DFT results

Be on Ga's site next to interstitial Li in β-Ga2O3 in C2/m was studied in DFT-HSE06, where its (+/0) donor level above the valence band equals 0.52 eV and its (+/0) donor level below the conduction band equals 3.67 eV.